DFT results

We ran r2SCAN+rVV10 on Si$_{2}$H$_{6}$ adsorbed on the bare (111) facet of Al (molecularly adsorbed at 0.91 per nm²) and found that its work function change upon adsorption is -0.11 eV. When Al(C2H5)3 adsorbed on Al-terminated Al3Ti(110) precovered with 7.1 CH3 per nm² (1.4 nm² cell) is calculated with rev-vdW-DF2 (remark: it may split as it lands; the layer has a lower arrangement that the search missed; the search may have missed a lower arrangement of the layer; the layer is metastable), the adsorption-induced work function change is 0.17 eV and the wavenumber of the stiffest harmonic adsorbate mode is 2985 cm⁻¹.